Simulation summary

| compound | space group | system | method | remark | highest Γ-point phonon frequency [cm^-1] |
|---|---|---|---|---|---|
| orthorhombic CsCaI3 | Cmcm | at the lattice parameters of CsPbI3 | PET-OMat-S (machine-learned potential) | without LO-TO splitting | 160 |